DFT results

At the DFT-r2SCAN level, CoRuS4 (P21/c) shows a ⟨V_Bader⟩(Co) of 10.0 Å3, a ⟨V_Bader⟩(Ru) of 13.6 Å3 and a ⟨V_Bader⟩(S) of 16.0 Å3.
According to r2SCAN+rVV10, C14H15NO6 (P-1) has a ⟨V_Bader⟩(C) of 9.2 Å3, a ⟨V_Bader⟩(H) of 6.5 Å3, a ⟨V_Bader⟩(O) of 15.8 Å3 and a ⟨V_Bader⟩(N) of 6.8 Å3.
According to r2SCAN+rVV10, SrRuSb2 (P4/nmm) has a ⟨V_Bader⟩(Sr) of 19.4 Å3, a ⟨V_Bader⟩(Ru) of 20.6 Å3 and a ⟨V_Bader⟩(Sb) of 32.5 Å3.
At the r2SCAN+rVV10 level, AlPS4 (C2/m) shows a ⟨V_Bader⟩(Al) of 4.7 Å3, a ⟨V_Bader⟩(P) of 10.2 Å3 and a ⟨V_Bader⟩(S) of 26.8 Å3.
At the DFT-r2SCAN level, Fe6GaB2 (Immm) shows a ⟨V_Bader⟩(Fe) of 10.7 Å3, a ⟨V_Bader⟩(Ga) of 12.6 Å3 and a ⟨V_Bader⟩(B) of 8.3 Å3.
According to DFT-r2SCAN, ordered Hf0.5Zr0.5Co (P4/mmm) has a ⟨V_Bader⟩(Hf) of 14.5 Å3, a ⟨V_Bader⟩(Zr) of 14.1 Å3 and a ⟨V_Bader⟩(Co) of 18.2 Å3.
At the DFT-r2SCAN level, P5SeY6 (C2/m) shows a ⟨V_Bader⟩(Y) of 15.1 Å3, a ⟨V_Bader⟩(P) of 31.0 Å3 and a ⟨V_Bader⟩(Se) of 31.1 Å3.
At the r2SCAN+rVV10 level, BrCl2Cu2Tl (P21/m) shows a ⟨V_Bader⟩(Tl) of 30.3 Å3, a ⟨V_Bader⟩(Cu) of 12.9 Å3, a ⟨V_Bader⟩(Br) of 30.0 Å3 and a ⟨V_Bader⟩(Cl) of 26.4 Å3.
At the r2SCAN+U level, BrF4LiU (C2/m) shows a ⟨V_Bader⟩(Li) of 3.2 Å3, a ⟨V_Bader⟩(U) of 16.9 Å3, a ⟨V_Bader⟩(Br) of 37.0 Å3 and a ⟨V_Bader⟩(F) of 16.4 Å3.
At the DFT-r2SCAN level, Ge4La3Zn2 (C2/m) shows a ⟨V_Bader⟩(La) of 23.7 Å3, a ⟨V_Bader⟩(Zn) of 18.6 Å3 and a ⟨V_Bader⟩(Ge) of 24.7 Å3.
At the r2SCAN+U+rVV10 level, Cl3CoRb (P63/mmc) shows a ⟨V_Bader⟩(Rb) of 27.5 Å3, a ⟨V_Bader⟩(Co) of 10.2 Å3 and a ⟨V_Bader⟩(Cl) of 28.6 Å3.
According to DFT-r2SCAN, Sc2ZrGaC (P4/mmm) has a ⟨V_Bader⟩(Sc) of 11.6 Å3, a ⟨V_Bader⟩(Zr) of 16.5 Å3, a ⟨V_Bader⟩(Ga) of 33.3 Å3 and a ⟨V_Bader⟩(C) of 16.3 Å3.
At the r2SCAN+rVV10 level, La2PbSb (Cmcm) shows a ⟨V_Bader⟩(La) of 25.6 Å3, a ⟨V_Bader⟩(Pb) of 39.7 Å3 and a ⟨V_Bader⟩(Sb) of 45.5 Å3.
According to DFT-r2SCAN, Ge4Pd4Pt5 (I4/m) has a ⟨V_Bader⟩(Pd) of 15.4 Å3, a ⟨V_Bader⟩(Pt) of 17.6 Å3 and a ⟨V_Bader⟩(Ge) of 11.8 Å3.
According to r2SCAN+rVV10, Br8La2Ra (C2/m) has a ⟨V_Bader⟩(Ra) of 32.2 Å3, a ⟨V_Bader⟩(La) of 21.1 Å3 and a ⟨V_Bader⟩(Br) of 34.5 Å3.
At the r2SCAN+U level, Fe3O4 (Imma) shows a ⟨V_Bader⟩(Fe) of 8.6 Å3 and a ⟨V_Bader⟩(O) of 12.3 Å3.
According to DFT-r2SCAN, As4Ni2Pd2TiZr2 (Pm) has a ⟨V_Bader⟩(Zr) of 13.6 Å3, a ⟨V_Bader⟩(Ti) of 10.4 Å3, a ⟨V_Bader⟩(Ni) of 13.0 Å3, a ⟨V_Bader⟩(Pd) of 18.6 Å3 and a ⟨V_Bader⟩(As) of 20.7 Å3.
According to DFT-r2SCAN, Nb12PdAl3 (Pmmm) has a ⟨V_Bader⟩(Nb) of 17.6 Å3, a ⟨V_Bader⟩(Pd) of 20.5 Å3 and a ⟨V_Bader⟩(Al) of 15.4 Å3.
At the r2SCAN+rVV10 level, C16H18BrNO4 (P21) shows a ⟨V_Bader⟩(C) of 9.2 Å3, a ⟨V_Bader⟩(H) of 6.3 Å3, a ⟨V_Bader⟩(O) of 15.8 Å3, a ⟨V_Bader⟩(N) of 6.8 Å3 and a ⟨V_Bader⟩(Br) of 38.4 Å3.
At the r2SCAN+rVV10 level, BiHg2K2 (Immm) shows a ⟨V_Bader⟩(K) of 22.3 Å3, a ⟨V_Bader⟩(Hg) of 36.6 Å3 and a ⟨V_Bader⟩(Bi) of 49.2 Å3.
At the r2SCAN+U level, GaIrMnO6 (C2/c) shows a ⟨V_Bader⟩(Mn) of 8.1 Å3, a ⟨V_Bader⟩(Ga) of 6.7 Å3, a ⟨V_Bader⟩(Ir) of 10.6 Å3 and a ⟨V_Bader⟩(O) of 11.2 Å3.
According to DFT-r2SCAN, ScSe (P-6m2) has a ⟨V_Bader⟩(Sc) of 13.0 Å3 and a ⟨V_Bader⟩(Se) of 28.5 Å3.
At the r2SCAN+U level, KCe(SO4)2·H2O (P21/c) shows a ⟨V_Bader⟩(K) of 20.4 Å3, a ⟨V_Bader⟩(Ce) of 17.0 Å3, a ⟨V_Bader⟩(H) of 2.0 Å3, a ⟨V_Bader⟩(S) of 3.5 Å3 and a ⟨V_Bader⟩(O) of 16.0 Å3.
At the DFT-r2SCAN level, Cu2Se2Tl (I4/mmm) shows a ⟨V_Bader⟩(Tl) of 28.5 Å3, a ⟨V_Bader⟩(Cu) of 12.9 Å3 and a ⟨V_Bader⟩(Se) of 26.1 Å3.
According to r2SCAN+rVV10, C13H14Cl2N2Pb (P21/m) has a ⟨V_Bader⟩(N) of 15.5 Å3, a ⟨V_Bader⟩(H) of 6.5 Å3, a ⟨V_Bader⟩(Pb) of 24.5 Å3, a ⟨V_Bader⟩(C) of 9.8 Å3 and a ⟨V_Bader⟩(Cl) of 35.1 Å3.
At the r2SCAN+rVV10 level, Ba2GaLaSe5 (Cmc21) shows a ⟨V_Bader⟩(Ba) of 27.1 Å3, a ⟨V_Bader⟩(La) of 22.0 Å3, a ⟨V_Bader⟩(Ga) of 15.1 Å3 and a ⟨V_Bader⟩(Se) of 36.4 Å3.
At the r2SCAN+U level, FeLaO6W (Pc) shows a ⟨V_Bader⟩(La) of 17.3 Å3, a ⟨V_Bader⟩(Fe) of 7.4 Å3, a ⟨V_Bader⟩(W) of 8.4 Å3 and a ⟨V_Bader⟩(O) of 13.6 Å3.
According to DFT-r2SCAN, Ga6Ir4Sr (P-6m2) has a ⟨V_Bader⟩(Sr) of 16.9 Å3, a ⟨V_Bader⟩(Ir) of 22.1 Å3 and a ⟨V_Bader⟩(Ga) of 13.3 Å3.
At the r2SCAN+rVV10 level, Rb2S8SnU3 (R3m) shows a ⟨V_Bader⟩(Rb) of 29.4 Å3, a ⟨V_Bader⟩(U) of 19.9 Å3, a ⟨V_Bader⟩(Sn) of 34.5 Å3 and a ⟨V_Bader⟩(S) of 34.3 Å3.
At the DFT-r2SCAN level, PdRhS4V (Imma) shows a ⟨V_Bader⟩(Pd) of 19.4 Å3, a ⟨V_Bader⟩(Rh) of 14.1 Å3, a ⟨V_Bader⟩(V) of 9.3 Å3 and a ⟨V_Bader⟩(S) of 19.9 Å3.
According to r2SCAN+rVV10, BaNaNbS4 (P21/c) has a ⟨V_Bader⟩(Na) of 10.1 Å3, a ⟨V_Bader⟩(Ba) of 26.4 Å3, a ⟨V_Bader⟩(Nb) of 14.1 Å3 and a ⟨V_Bader⟩(S) of 33.4 Å3.
At the r2SCAN+U level, Ca2CoO6Zr (P21/c) shows a ⟨V_Bader⟩(Ca) of 11.4 Å3, a ⟨V_Bader⟩(Co) of 6.6 Å3, a ⟨V_Bader⟩(Zr) of 9.7 Å3 and a ⟨V_Bader⟩(O) of 12.5 Å3.